## gas-phase dissociative electron attachment e⁻ + Nb(NtBu)Br2 → Nb(NtBu)Br⁻ + Br
r²SCAN-D4//ωB97X-D3(BJ) results
remark: not checked against measurements
0 K thermochemical threshold energy: 2.87 eV

## gas-phase dissociative ionization e⁻ + TiCp2Cl → TiCp2⁺ + Cl + 2 e⁻
r²SCAN-D4//ωB97X-D3(BJ) results
remark: not checked against measurements
0 K thermochemical threshold energy: 10.18 eV

## gas-phase dissociative ionization e⁻ + InMe(nBu) → In(nBu) + CH3⁺ + 2 e⁻
B2GP-PLYP-D3(BJ)//ωB97X-D3(BJ) results
remark: not checked against measurements
0 K thermochemical threshold energy: 10.81 eV

## gas-phase negative ion formation via e⁻ + CrO₂(OH) → CrO(OH)⁻ + O
B2GP-PLYP-D3(BJ)//ωB97X-D3(BJ) results
remark: not checked against measurements; spin-contaminated
0 K thermochemical threshold energy: 2.61 eV